crystal; symmetry; method; remark; energy of mixing from PbO2 and GeO2 in the Pa-3 structure [meV/atom]
PbGeO₄; No. 14; r2SCAN; doubtful: the cell and its end members may not have kept one structure; -2.222